Calculations on full-Heusler LiRhGa2 with PET-OMAD-S (machine-learned potential) yield a shear modulus (Hill average) of 36.10 GPa, a Young's modulus (Hill average) of 98.05 GPa, an elastic constant C11 of 126.7 GPa, an elastic constant C12 of 109.3 GPa, an elastic constant C44 of 83.25 GPa and a Poisson's ratio (Hill average) of 0.358.